* reaction Ru(hfac)2(CO)2* → Ru(CF3C(O)CC(CF3)O)(hfac)(CO)2* + H* on Ru(0001) precovered with 12.6 Si per nm², 1.59 nm² cell, hfac: hexafluoroacetylacetonate: RPBE//rev-vdW-DF2 (remark: the layer has a lower arrangement that the search missed; the layer rearranges into a lower form than its reference; the search may have missed a lower arrangement of the layer; the clean surface was searched harder than the layer) energy of the transition state less that on the clean surface, both relative to the gas 0.17 eV
* transfer of one hydrogen atom from CH₃CH₂OH* to the surface, leaving CH₃CH₂O*, on Rh(111) initially covered with 1.9 Cp rings/nm², supercell area of 1.57 nm²: rev-vdW-DF2 (remark: this method missed its lab check on clean surfaces' barriers; it binds differently on the clean surface; the clean surface's cell may differ in width) energy of the transition state less that on the clean surface, both relative to the gas -0.04 eV